DFT results

formula; space group; case; method; remark; result
gas-phase ligand exchange Cu(hfac)(vtms) + AlH3 → CuH(vtms) + AlH2(hfac); -; hfac: hexafluoroacetylacetonate, vtms: vinyltrimethylsilane, SiC5H12; transition-state theory with Eckart tunneling on ωB97M-V//ωB97X-D3(BJ); "not checked against measurements; in ωB97M-V at 300 °C it's limited by collisions, so only an upper bound; overstated, as the saddle lies below the reactants"; "log10 of the high-pressure-limit rate constant (cm³ molecule⁻¹ s⁻¹) at 100 °C -9.4; log10 of the high-pressure-limit rate constant (cm³ molecule⁻¹ s⁻¹) at 200 °C -9.3; log10 of the high-pressure-limit rate constant (cm³ molecule⁻¹ s⁻¹) at 300 °C -9.3; log10 of the high-pressure-limit rate constant (cm³ molecule⁻¹ s⁻¹) at 400 °C -9.2"
H interstitial defect in the vicinity of the orthorhombic Hf0.5Zr0.5O2(100)/a-SiO2 interface; -; 4.0 Å into the orthorhombic Hf0.5Zr0.5O2 from interface 2, bonded to 1 O at charge +1, bonded to 2 Hf + 1 Zr at charge -1; TASK; "one site in one model; shallow levels aren't counted"; "favoured charge state with the Fermi level at the valence band edge of orthorhombic Hf0.5Zr0.5O2 1 e; most stable charge state for E_F at the conduction band minimum of orthorhombic Hf0.5Zr0.5O2 -1 e"
antipolar orthorhombic (Pbca) Hf0.5Zr0.5O2 with Lu on 12.5% of the cation sites and Ta on 12.5% of the cation sites; -; stress-free, one quasi-random Hf12Zr12Lu4Ta4O64 cell; LDA; not checked against measurements; energy relative to the polar orthorhombic Pca2_1 phase -16.3 meV per formula unit
F-43m phase of SiGe with Tl-for-Ge substitution at 6.25% of the Ge positions (doping level 1.5×10²¹ cm⁻³); -; ordered alloy, periodically repeated neutral dopants, lattice constants fixed at the undoped r2SCAN values, no SOC; TASK on r2SCAN geometries; the same calculation in HSE06 missed its lab check; theoretical shift in bandgap energy from the undoped to the doped crystal (host-like band edges) -0.224 eV
ceria (CeO2); -; N_i; DD-RSH-CAM; "a lower state may be missing; r2SCAN misplaces the host's 4f levels; this method missed its lab check"; "(3+/2+) level relative to the valence band maximum 1.68 eV; (3+/2+) level's depth below the conduction band minimum 3.45 eV; (2+/+) level relative to the valence band maximum 2.42 eV; (2+/+) level's depth below the conduction band minimum 2.72 eV; (+/-) level relative to the valence band maximum 2.92 eV; (+/-) level's depth below the conduction band minimum 2.22 eV"
the gas-phase ligand exchange RuOF4 + SiH3N(CH3)2 → RuO(N(CH3)2)F3 + SiH3F; -; -; ωB97X-D3(BJ); -; "internuclear separation of the reacting Ru–F bond in the first reactant 1.83 Å; Mayer bond order of the first reactant's reacting ruthenium–fluorine bond 0.83; atomic charge of Ru in the first reactant from Hirshfeld population analysis 1.00 e; bond distance d(Si–N) (reactant 2, reacting bond) 1.72 Å; Mayer bond order of the reacting Si-N bond in the second reactant 1.11; Si Hirshfeld charge (reactant 2) 0.34 e"
Lu2MgGe2; P4/mbm, No. 127; crystal structure from r2SCAN; LAK; -; "Sharvin conductance per unit area through the (001) plane 0.287 ×10¹⁵ S/m²; Sharvin conductance per unit area through the (100) plane 0.197 ×10¹⁵ S/m²; Sharvin conductance per unit area through the (110) plane 0.185 ×10¹⁵ S/m²; Sharvin conductance per unit area through the (101) plane 0.275 ×10¹⁵ S/m²; Sharvin conductance per unit area through the (111) plane 0.264 ×10¹⁵ S/m²"
gaseous Ni(CH3C(O)CHC(CH2)O)(acac); -; acac: acetylacetonate; ωB97M-V//ωB97X-D3(BJ); a ground state's spin is unsure; ground-state spin multiplicity 4
single Ne atom on a pristine freestanding hexagonal SiO2 bilayer; -; translocation transition state; r2SCAN+rVV10; -; "strain energy of the sheet 0.01 eV; total m_spin 0.00 Bohr magnetons"
the gas-phase abstraction RhF6 + SiH3 → RhF5 + SiH3F; -; -; CCSD(T)//ωB97X-D3(BJ); the same calculation in ωB97M-V missed its lab check on transition metals' reaction enthalpies; H(products) − H(reactants) at 298 K -460.7 kJ mol⁻¹
an O vacancy in amorphous In-Ga-Zn oxide (In:Ga:Zn = 3:1:2); -; 168-atom sample no. 4; r²SCAN; "a learned potential made the glass; not checked against measurements"; "mean O-site energy relative to the most stable form identified, over all O sites, +2 charge state, local relaxations only 1.55 eV; σ(E) across all O sites, charge state +2, local relaxation only 0.51 eV"
otherwise H-terminated Si(110); -; "reaction GeH4(g) → GeH3* + H* (dissociative adsorption; GeH3 goes to the Si atom and H to the Ge atom) at two bonded surface atoms (bare Si and bare Ge), surface cell area 1.25 nm²"; RPBE//r2SCAN+rVV10; not checked against measurements; "adsorption energy of the reactant before it reacts (negative values mean binding) 0.15 eV; reaction energy relative to the separated reactants, product at the best site found -1.42 eV"
gas-phase reaction Ru(CH3)Cp(CO)2 → Ru(CH3)(CO)2 + Cp; -; -; a collision-limit estimate on ωB97M-V//PBE0-D3(BJ) with Lindemann falloff; "not checked against measurements; unsure, as CCSD(T) disagrees"; upper bound on the rate constant as log10(k/s⁻¹), 300 °C, 100 Pa N2 -16.3
interstitial H at the MoSi2(110)/TaN(0001) coincidence interface (tetragonal MoSi2, Ta-terminated WC-type TaN); -; area per solute 0.71 nm², supercell with 4:9 surface cells, rotation angle 0.1°, in-plane strains in TaN of 2.8% and 2.5%; RPBE; "the same calculation in r2SCAN missed its lab check; an idealized interface, with no sites tried inside the TaN; the conductor would break within itself first"; Rice-Wang ΔW_sep per solute, solute retained on the cleaved TaN surface (< 0 embrittling) -1.54 eV
self-trapped holes (a peroxide at charge +2) in amorphous In-Ga-Zn oxide (In:Ga:Zn = 5:1:3); -; mean over sites at the top of the valence band, Fermi level at the conduction band minimum, against the perfect film; HISS; "a learned potential made the glass; not checked against measurements, and a related check on crystals missed"; defect formation energy, q = +2 3.40 eV
rhombohedral YOF; -; N_F; DD-RSH-CAM; "the carriers may be the host's own; a charge may not be stable; the host's gap may be too wide"; "(4+/3+) level relative to the valence band maximum 2.37 eV; (4+/3+) level's depth below the conduction band minimum 6.15 eV"
Si2H6 on clean Cu(111); -; molecular adsorption, coverage 1.14 nm⁻²; rev-vdW-DF2; "partly dissociated, with a bond stretched by over 18%; at best metastable, as a reacted form is lower in r2SCAN+rVV10"; shortest bond from adsorbate Si to surface Cu 2.37 Å
4H-SiC; -; Ti_Si-H_i associate, 4H polytype, charge +1, Cs symmetry, local vibrational mode: the 2nd highest of 2, in a phonon gap; r²SCAN; its lab check passed, but had no case like this; ¹²C→¹³C isotope shift of the harmonic frequency for one C atom 1.08 Å from the defect's H -10.2 cm^-1
amorphous SiOCN with 11% H (modelled as Si40O40N18C10H14); -; reaction Si-N + H2 → Si-H + H-N of one molecule with one Si-N bond, at one 1.71 Å bond picked as typical, with the attacked Si bonded to 1 O and 3 N, and the leaving N to 3 Si at angles of 117° and 135° to the bond; r2SCAN on r2SCAN+rVV10 geometries; "not checked against measurements; the glass is a bond-switching model"; encounter complex energy relative to the infinitely separated molecule and glass 1.59 eV
Yb-doped m-HfO2 (P21/c), 6.25 cat% Yb, with 1.56% compensating O vacancies; -; stress-free, Hf30Yb2O63 SQS supercell, one configuration; r²SCAN; not checked against measurements; direction-averaged optical permittivity 4.49
Si3N4; -; N PKA, beta-Si3N4 lattice, 182 atoms, 0 K, site with 3 Si nearest neighbours and on no triad axis, [-0.03 -0.1 0.13 1] knock-on at 60° to an outgoing bond vector, extrapolating to pass 0.3 Å from a Si site after 3.4 Å; r2SCAN molecular dynamics; -; "maximum kinetic energy of any atom other than the PKA at a recoil energy of 35.7 eV 12.2 eV; maximum kinetic energy of any atom other than the PKA at a recoil energy of 42.8 eV 17.4 eV; maximum kinetic energy of any atom other than the PKA at a recoil energy of 51.4 eV 23.6 eV; maximum kinetic energy of any atom other than the PKA at a recoil energy of 56.3 eV 27.3 eV; maximum kinetic energy of any atom other than the PKA at a recoil energy of 61.6 eV 31.1 eV"
clean GaAs(001)-c(4×4)β; -; reaction H2O(g) → OH* + H* (dissociative adsorption) at the two atoms of one dimer (bare As and bare As), the dimer is the middle one of its block, 1.28 nm² cell; transition-state theory on r2SCAN+rVV10; this method missed its lab check on barriers; "log10 of the reaction rate per free site in s⁻¹ from the gas at 1 Torr and 400 °C -10.3; log10 of the reaction rate per free site in s⁻¹ from the gas at 1 Torr and 550 °C -7.9; log10 of the reaction rate per free site in s⁻¹ from the gas at 1 Torr and 700 °C -6.1; log₁₀ of the first-order rate constant for reaction from the adsorbed state, in s⁻¹, at 400 °C -3.5; log₁₀ of the first-order rate constant for reaction from the adsorbed state, in s⁻¹, at 550 °C -0.8"
zb-ZnO:Mg with Mg on 33.3% of cation sites; -; stress-free, Zn32Mg16O48 SQS supercell, one configuration; LDA; not checked against measurements; a lattice parameter 4.497 Å
bcc Mo(110) / Mo-terminated A15 Mo3Si(001) junction; -; stack order bottom → top, 20:6 coincidence-lattice match, strained by at most 2%, twist angle 10° between consecutive crystals' close-packed rows; r²SCAN; an idealized interface; "interface interlayer spacing, Mo below, Mo3Si above 0.31 Å; minimum Mo–Si distance across the lower Mo/upper Mo3Si interface 2.56 Å; shortest Mo-Mo distance (between the lower Mo and the upper Mo3Si) 2.54 Å"
N on O's site in amorphous InGaZnO4; -; at an O site originally bonded to Zn at 1.92 Å, Zn at 1.95 Å, In at 2.09 Å, Zn at 2.22 Å; HSE06 (relaxed in HSE06); "a learned potential made the glass; not checked against measurements, and a related check on crystals missed; one site in one model"; "(+/0) level's depth below the conduction band minimum 0.99 eV; (0/-) level's depth below the conduction band minimum 0.59 eV; (+/-) level relative to the valence band maximum 1.84 eV; (+/0) level relative to the valence band maximum 1.64 eV; (0/-) level relative to the valence band maximum 2.04 eV"
the gas-phase dissociation SiFCl2⁺ → SiFCl⁺ + Cl; -; -; ωB97M-V//ωB97X-D3(BJ); not checked against measurements; 0 K dissociation energy 4.68 eV
amorphous InGaZnO_x (In/Ga/Zn molar ratio 3/1/1); -; "O atom (bonded to 2 In, 1 Ga and 1 Zn; 3.69 Å from the defect) at interstitial H (charge -1; as a hydroxyl; nearest metals In at 2.7 Å, In at 2.8 Å, In at 2.9 Å, In at 3.0 Å and Zn at 3.1 Å)"; LAK on r2SCAN geometries; "such values missed their lab check; a learned potential made the glass; metals trap two of the electrons, and in HSE06 such forms are almost never as stable as charge +1; includes a lasting rearrangement of the glass"; C_Q(¹⁷O) -3.40 MHz
aqueous cleavage of the Sn-O bond of Sn(OH)3-OIn(OH)2(H2O) (a cluster model of an oxide of In, Ga, Zn or Sn, such as IGZO or ITO) by HCl; -; pathway with the new ligand coordinating to the metal first, 3 additional explicit waters, preformed etchant complex at 1 mol/L; LC-ωPBE-D3(BJ)/SMD//B3LYP-D4; "this method missed its lab check; the metal has fewer neighbors than in many solids, so may react far more easily than its film; the metal may hold too few waters; ωB97M-V's barriers on metals are below measured ones; forms with a further bridge, which can be much lower, were left out"; "Gibbs free energy barrier at 25 °C (largest rise from the reactants or any preceding minimum) 62.7 kJ mol⁻¹; per-bond log10 TST rate (rate in s⁻¹) for 1 M preassociated etchant at T = 25 °C 1.8"
gaseous PdCp(NH2); -; name: amido(cyclopentadienyl)palladium; ωB97M-V//ωB97X-D3(BJ); -; "palladium 4d content of the orbital containing the added electron in the rearranged negative ion 52 %; nitrogen 2p content of the orbital containing the added electron in the rearranged negative ion 27 %; carbon 2p content of the orbital containing the added electron in the rearranged negative ion 12 %; palladium 5s content of the orbital containing the added electron in the rearranged negative ion 4 %; attached-electron orbital fraction outside the space of occupied free-atom shells at the rearranged anion geometry 5 %; root-mean-square radius of the orbital occupied by the excess electron in the rearranged anion 1.8 Å"
gaseous In(OiPr)2; -; name: diisopropoxoindium; ωB97M-V//ωB97X-D3(BJ); the ion is at best metastable; cation relaxation energy (E_relaxed − E_neutral geometry) -0.95 eV
Langmuir–Hinshelwood step Ti(CH3CH(CH2)CH3)Br3(ad) + H(ad) → TiBr3(ad) + CH3CH(CH3)CH3(ad) on Al3Ti(110) with Al termination; -; -; rev-vdW-DF2; "this method puts whole depositions too far uphill; the program warned about an electronic state"; reaction energy at infinite separation of the adsorbed species -0.42 eV
amorphous InGaZnO_x (In/Ga/Zn molar ratio 4/1/1); -; O atom (bonded to 1 In and 2 Ga at 1.84 to 2.22 Å), defect-free, melt-quenched sample 2; LAK on r2SCAN geometries; "such values missed their lab check; a learned potential made the glass"; C_Q(¹⁷O) 3.87 MHz